Simulation summary

When the Al-Sr pair (Al_{La}–Sr_{La}) in hexagonal lanthanum sesquioxide (space group P-3m1, trigonal) (charge 0, spin 1/2, about C1 symmetry, nucleus: La with 7 O at 2.35 to 2.76 Å, 2.75 Å from the atom with the most spin) is calculated with r²SCAN on HSE06 geometries (remark: a lower, rearranged state exists; the isotropic part lacks core polarization), the isotropic ¹³⁹La hyperfine coupling a is -20.9 MHz and the axial ¹³⁹La hyperfine coupling b (A∥ = a + 2b) is 0.57 MHz.